## trigonal Rh$_2$Al$_3$ (P$\bar{3}$m1), (0001) slab, 10.2 Å film
vdW-DF3-opt1 results
density of states within about 0.2 eV of the Fermi level: 0.528 states/eV per atom